[r²SCAN ΔSCF] gallium nitride, pair made of gallium-site beryllium and nitrogen-site sulfur, charge 0, atom: Be with 3 N at 1.75 to 1.76 Å and 1 S at 2.14 Å, part of the defect (remark: such values missed their lab check, which had only other elements): Be 1s binding energy minus that of beryllium substituting for gallium in charge state -1 = 0.43 eV